Calculated properties

As on Ga's site with added H near the interface of Al2O3 on As-terminated In0.5Ga0.5As(001), 5.5 Å into the In0.5Ga0.5As from interface 1, the upper As-terminated (001) face of In0.5Ga0.5As against Al2O3 by r²SCAN (remark: one site in one model; the passivant doesn't stay bonded at the defect; not checked against measurements) -> passivation reaction energy (negative if exothermic) exchanging atoms with H2 molecules (Fermi level at mid-gap of In0.5Ga0.5As) 0.30 eV
near-interfacial P_Si defect with H incorporated in Si$_{3}$N$_{4}$-on-Si(001), at a depth of 9.3 Å in the Si from interface 1 by HISS (remark: one site in one model; the passivant doesn't stay bonded at the defect; its depth differs with its charge; not checked against measurements) -> passivation reaction energy (negative if exothermic) exchanging atoms with H2 molecules (Fermi level at mid-gap of Si) 1.37 eV
Si vacancy with added 4 H near the interface of pseudomorphic Si0.75Ge0.25 on Si(001), d$_{int}$ = 3.4 Å (in Si$_{0.75}$Ge$_{0.25}$, from interface #1) by HISS (remark: one site in one model; a nearby site is lower; a lower state of another sort isn't counted; not checked against measurements) -> passivation reaction energy (negative if exothermic) exchanging atoms with H2 molecules (Fermi level at mid-gap of Si0.75Ge0.25) -3.60 eV
O on N's site with added H near the interface of Al2O3 on GaN(0001), Al$_{2}$O$_{3}$/GaN interface 2, nitrogen-polar (000$\bar{1}$) orientation of the GaN, 6.2 Å into the GaN by HISS (remark: one site in one model; the passivant doesn't stay bonded at the defect; not checked against measurements) -> passivation reaction energy (negative if exothermic) exchanging atoms with H2 molecules (Fermi level at mid-gap of GaN) 1.19 eV
N on Si's site with added H near the interface of HfO2 on Si(001), 1.8 Å into the Si from interface 1, the upper (001) face of Si against HfO2 by HSE (remark: one site in one model; includes a wider rearrangement of the stack; its depth differs with its charge; not checked against measurements) -> passivation reaction energy (negative if exothermic) exchanging atoms with H2 molecules (Fermi level at mid-gap of Si) -1.21 eV
V_O–2H complex near the interface of SiO$_{2}$ on the polar Al$_{0.25}$Ga$_{0.75}$N faces, 1.0 Å into a-SiO$_{2}$ from interface 1, where SiO$_{2}$ meets the metal-polar (0001) face of Al$_{0.25}$Ga$_{0.75}$N by HSE (remark: one site in one model; includes a wider rearrangement of the stack; not checked against measurements) -> passivation reaction energy (negative if exothermic) exchanging atoms with H2 molecules (Fermi level at mid-gap of Al0.25Ga0.75N) -1.15 eV
C on O's site with added H near the interface of amorphous Al2O3 on β-Ga2O3(-201), depth 0.8 Å in β-Ga$_{2}$O$_{3}$ (from interface 1) by r²SCAN (remark: one site in one model; includes a wider rearrangement of the stack; the passivant doesn't stay bonded at the defect; an unsure charge correction; not checked against measurements) -> passivation reaction energy (negative if exothermic) exchanging atoms with H2 molecules (Fermi level at mid-gap of β-Ga2O3) -0.45 eV
O dangling bond (backed by one Si) with added H near the interface of SiO2 on Si(001) under 1.5% biaxial compression, 5.4 Å from interface 1 on the amorphous SiO$_{2}$ side by r²SCAN (remark: one site in one model; a nearby site is lower; a lower state of another sort isn't counted; a lower structure may be missing; the same calculation in HSE06 missed its lab check) -> passivation reaction energy (negative if exothermic) exchanging atoms with H2 molecules (Fermi level at mid-gap of Si) -2.27 eV
B_Si–H complex near the interface of HfO$_{2}$/SiO$_{2}$ on Si$_{0.75}$Ge$_{0.25}$(001) strained to Si, 0.0 Å deep in Si$_{0.75}$Ge$_{0.25}$, from interface 1 at its top (001) face bordering SiO$_{2}$ by HISS (remark: one site in one model; not checked against measurements) -> passivation reaction energy (negative if exothermic) exchanging atoms with H2 molecules (Fermi level at mid-gap of Si0.75Ge0.25) -0.99 eV